When tetragonal TiAlSb [P4/nmm] (fixed TiGaSb cell) is calculated with r2SCAN meta-GGA, the 300 K lattice-scattering resistivity in the basal plane is 41.64 μΩ·cm, the 300 K lattice-scattering resistivity along c is 94.09 μΩ·cm, the electron-phonon interaction constant lambda is 0.937 and the electronic mean free path ℓ at 300 K is 2.619 nm.